DFT results

NbIrCo2 (Amm2, no. 38) | GGA-PBEsol | volume per atom: 12.7 Å^3/atom